First-principles data

Q: What does DFT (r2SCAN) give for polar orthorhombic Hf₀.₅Zr₀.₅O₂ (space group 29) with a cation-site Ti fraction of 6.25% ((001) film, -3% biaxial strain, Hf₁₅Zr₁₅Ti₂O₆₄ SQS cell, single domain, axis 1 = long axis, axis 3 ∥ P (fluorite reference)) (remark: not checked against measurements; functionals disagree widely)?
A: The piezoelectric tensor component e33 is -0.26 C/m².

Q: What does DFT (r2SCAN) give for polar orthorhombic (Pca21) ZrO2 with Gd on 6.25% of the cation sites and compensating vacancies on 1.56% of the O sites ((001) film at -1% biaxial strain, one quasi-random Zr30Gd2O63 cell, single domain, axis 1 the long one and 3 along the polarization as counted from fluorite) (remark: not checked against measurements; functionals disagree widely)?
A: The piezoelectric tensor component e33 is -0.62 C/m².

Q: What does r2SCAN+rVV10 give for Sc-substituted wurtzite GaN (25% of all cation sites) with substitution limited to every second c-plane cation layer (monodomain state, Ga₃₆Sc₁₂N₄₈ cell at its equilibrium lattice parameters) (remark: not checked against measurements)?
A: The piezoelectric tensor component e33 is 1.19 C/m², the piezoelectric tensor component e31 is -0.44 C/m², the piezoelectric tensor component e15 is -0.31 C/m² and the effective piezoelectric stress coefficient e31,f of a clamped film is -0.91 C/m².

Task: estimate the DFT (r2SCAN) result for polar Pca2₁ HfO₂ containing Gd on 6.25% of cation sites together with compensating O-site vacancies on 1.56% of O sites ((001) film, +1% biaxial strain, Hf₃₀Gd₂O₆₃ SQS cell, single domain, axis 1 = long axis, axis 3 ∥ P (fluorite reference)) (remark: not checked against measurements).
Answer: piezoelectric tensor component e33 -1.62 C/m², piezoelectric tensor component e31 -2.38 C/m², piezoelectric tensor component e32 -1.60 C/m², piezoelectric tensor component e15 -0.46 C/m² and piezoelectric tensor component e24 0.48 C/m²